Computed values

DD-r2SCANH predicts that MgBeSn₂P₂As₂ in P1 (+2% isotropic strain within the (001) plane) has a calculated band gap of 1.47 eV.

PBEsol gives PbPtWO6 in P312 a calculated band gap of 1.63 eV.

HSE06 gives InGa₅Sb₆ in P3m1 a calculated band gap of 0.40 eV.

HSE03+SOC predicts that Ba2IrCu in R3m (at 2 GPa) has a calculated band gap of 0.00 eV.